Computed values

* (1 0 0)-oriented β-MoB surface in Cmcm, 7.8 Å film: AM05 (remark: doubtful: it includes the strain energy of another functional's geometry) surface energy σ 4.2 J m⁻²
* NbCo4Al5 in P4/mmm, (110) surface, 8.0 Å film: DFT-HSE06 (remark: doubtful: it includes the strain energy of another functional's geometry) surface energy σ 2.4 J m⁻²
* (0 0 1)-oriented Ca4PdIn surface in C2/c, 11.2 Å film: MACE-MPA-0 (machine-learned potential) surface energy σ 0.6 J m⁻²
* (1 0 0)-oriented TiVW surface in P4/nmm, 7.7 Å film: DFT-r2SCAN surface energy σ 2.6 J m⁻²
* WZnAl2 in I-4m2, (100) surface, 9.2 Å film: DFT-r2SCAN surface energy σ 2.4 J m⁻²
* (1 0 0)-oriented HfVGe surface in P4/nmm, 14.6 Å film: rev-vdW-DF2 (remark: doubtful: it includes the strain energy of another functional's geometry) surface energy σ 2.6 J m⁻²
* (1 1 0)-oriented Ba2V2O7 surface in C2/m, 12.3 Å film: DFT-r2SCAN (remark: doubtful: the cells may differ in a second way, such as a distortion that only some of them made, so their differences needn't come from the stated change) surface energy σ 0.4 J m⁻²
* Nb8Fe in Fmmm, (001) surface, 13.6 Å film: DFT-HSE06 (remark: doubtful: it includes the strain energy of another functional's geometry) surface energy σ 2.4 J m⁻²